amorphous In-Ga-O with In:Ga = 3:1, In atom (bonded to 5 O; 3.30 Å from the defect) at an O vacancy (charge 0; the missing O was bonded to 4 In; nearest metals In at 1.8 Å, In at 2.0 Å, In at 2.4 Å, In at 2.6 Å and In at 3.3 Å) by r2SCAN (remark: such values missed their lab check, which had only other elements; a learned potential made the glass; it may ionize in a larger cell) → quadrupole coupling C_Q of ¹¹⁵In -287 MHz, field-gradient asymmetry η 0.43